Formula & Symmetry & Case & Functional & Substitution energy E$_{sub}$ [eV] \\
\hline
orthorhombic Ta$_{2}$W$_{2}$CN$_{3}$ & Cmm2 & niobium substitutional on tungsten ($\mathrm{Nb_{W}}$), 1/8 substitution & DFT (LDA) & -1.91 \\